First-principles data

PBEsol on r²SCAN geometries gives In impurity in nickel disilicide (NiSi₂) (space group Fm3̄m, No. 225) (chemical potentials bounded by the elemental phases or spontaneous vacancy formation, competing compounds not considered) (remark: not checked against measurements) an equilibrium E_a for interstitial diffusion from the ground-state site, Ni-rich of 6.50 eV and an equilibrium E_a for interstitial diffusion from the ground-state site, Si-rich of 5.82 eV. PBEsol on r²SCAN geometries predicts that dissolved Cr in TiSi2 (space group Fddd) (rich limits set by the pure elements or spontaneous vacancies, ignoring other compounds) (remark: not checked against measurements; this route is in doubt) has an equilibrium E_a for interstitial diffusion from the ground-state site, Ti-rich of 2.50 eV and an equilibrium E_a for interstitial diffusion from the ground-state site, Si-rich of 4.51 eV. RPBE on r²SCAN geometries predicts that dissolved Rh in IrO2 (space group P42/mnm) (rich limits set by the pure elements or spontaneous vacancies, ignoring other compounds) (remark: not checked against measurements) has an equilibrium E_a for interstitial diffusion from the ground-state site, Ir-rich of 5.40 eV and an equilibrium E_a for interstitial diffusion from the ground-state site, O-rich of 7.22 eV. optB86b-vdW on r²SCAN geometries predicts that Mg impurity in ditungsten carbide (W₂C) (space group P3̄1m, No. 162) (chemical potentials bounded by the elemental phases or spontaneous vacancy formation, competing compounds not considered) (remark: not checked against measurements) has an equilibrium E_a for interstitial diffusion from the ground-state site, W-rich of 6.45 eV and an equilibrium E_a for interstitial diffusion from the ground-state site, C-rich of 6.53 eV. optB86b-vdW on r²SCAN geometries predicts that Pd impurity in N₃Nb₄ (space group I4/mmm, No. 139) (chemical potentials bounded by the elemental phases or spontaneous vacancy formation, competing compounds not considered) (remark: not checked against measurements) has an equilibrium E_a for interstitial diffusion from the ground-state site, Nb-rich of 4.45 eV and an equilibrium E_a for interstitial diffusion from the ground-state site, N-rich of 6.46 eV. optB86b-vdW on r²SCAN geometries gives In impurity in ditantalum nitride (Ta₂N) (space group P3̄1m, No. 162) (chemical potentials bounded by the elemental phases or spontaneous vacancy formation, competing compounds not considered) (remark: not checked against measurements) an equilibrium E_a for interstitial diffusion from the ground-state site, Ta-rich of 7.00 eV and an equilibrium E_a for interstitial diffusion from the ground-state site, N-rich of 8.55 eV. optB86b-vdW on r²SCAN geometries gives Ir impurity in molybdenum disilicide (MoSi₂) (space group I4/mmm, No. 139) (chemical potentials bounded by the elemental phases or spontaneous vacancy formation, competing compounds not considered) (remark: not checked against measurements; may not be converged with the cell's size; this route is in doubt) an equilibrium E_a for interstitial diffusion from the ground-state site, Mo-rich of 6.01 eV and an equilibrium E_a for interstitial diffusion from the ground-state site, Si-rich of 7.39 eV. PBEsol on r²SCAN geometries predicts that Zn impurity in palladium silicide (Pd₂Si) (space group P6̄2m, No. 189) (chemical potentials bounded by the elemental phases or spontaneous vacancy formation, competing compounds not considered) (remark: not checked against measurements; this route is in doubt) has an equilibrium E_a for interstitial diffusion from the ground-state site, Pd-rich of 5.05 eV and an equilibrium E_a for interstitial diffusion from the ground-state site, Si-rich of 3.94 eV. optB86b-vdW on r²SCAN geometries predicts that Sn impurity in hafnium nitride (HfN) (space group Fm3̄m, No. 225) (chemical potentials bounded by the elemental phases or spontaneous vacancy formation, competing compounds not considered) (remark: not checked against measurements) has an equilibrium E_a for interstitial diffusion from the ground-state site, Hf-rich of 10.03 eV and an equilibrium E_a for interstitial diffusion from the ground-state site, N-rich of 11.69 eV. PBEsol on r²SCAN geometries gives Zn impurity in zirconium diboride (ZrB₂) (space group P6/mmm, No. 191) (chemical potentials bounded by the elemental phases or spontaneous vacancy formation, competing compounds not considered) (remark: not checked against measurements; may not be converged with the cell's size; this route is in doubt) an equilibrium E_a for interstitial diffusion from the ground-state site, Zr-rich of 9.60 eV and an equilibrium E_a for interstitial diffusion from the ground-state site, B-rich of 9.35 eV. optB86b-vdW on r²SCAN geometries gives dissolved Ir in VN (space group P-6m2) (rich limits set by the pure elements or spontaneous vacancies, ignoring other compounds) (remark: not checked against measurements; this route is in doubt) an equilibrium E_a for interstitial diffusion from the ground-state site, V-rich of 9.07 eV and an equilibrium E_a for interstitial diffusion from the ground-state site, N-rich of 11.81 eV. RPBE on r²SCAN geometries predicts that Sn impurity in niobium nitride (NbN) (space group P6̄m2, No. 187) (chemical potentials bounded by the elemental phases or spontaneous vacancy formation, competing compounds not considered) (remark: not checked against measurements) has an equilibrium E_a for interstitial diffusion from the ground-state site, Nb-rich of 11.35 eV and an equilibrium E_a for interstitial diffusion from the ground-state site, N-rich of 13.26 eV. RPBE on r²SCAN geometries predicts that Fe impurity in tungsten (W) (space group Pm3̄n, No. 223) (remark: the same calculation in r2SCAN missed its lab check) has an activation energy for interstitial diffusion at equilibrium, referenced to the most stable site of 4.91 eV. PBEsol on r²SCAN geometries predicts that W impurity in trimolybdenum silicide (Mo₃Si) (space group Pm3̄n, No. 223) (chemical potentials bounded by the elemental phases or spontaneous vacancy formation, competing compounds not considered) (remark: not checked against measurements) has an equilibrium E_a for interstitial diffusion from the ground-state site, Mo-rich of 8.89 eV and an equilibrium E_a for interstitial diffusion from the ground-state site, Si-rich of 9.39 eV. optB86b-vdW on r²SCAN geometries predicts that Ni impurity in niobium disilicide (NbSi₂) (space group P6₂22, No. 180) (chemical potentials bounded by the elemental phases or spontaneous vacancy formation, competing compounds not considered) (remark: not checked against measurements) has an equilibrium E_a for interstitial diffusion from the ground-state site, Nb-rich of 2.90 eV and an equilibrium E_a for interstitial diffusion from the ground-state site, Si-rich of 2.25 eV. DFT-r2SCAN predicts that Cr impurity in dimolybdenum carbide (Mo₂C) (space group Pbcn, No. 60) (chemical potentials bounded by the elemental phases or spontaneous vacancy formation, competing compounds not considered) (remark: not checked against measurements) has an equilibrium E_a for interstitial diffusion from the ground-state site, Mo-rich of 4.95 eV and an equilibrium E_a for interstitial diffusion from the ground-state site, C-rich of 5.20 eV.